At the TASK level, a C_3≡Si• defect near the interface of SiO₂ on the polar faces of 4H-SiC (0.8 Å deep in 4H-SiC, interface 1, Si-face (0001) 4H-SiC/SiO₂) (remark: one site in one model; shallow levels aren't counted) shows a stable charge with the Fermi level at the VBM of 4H-SiC of 1 e and a stable charge with the Fermi level at the CBM of 4H-SiC of 0.00 e.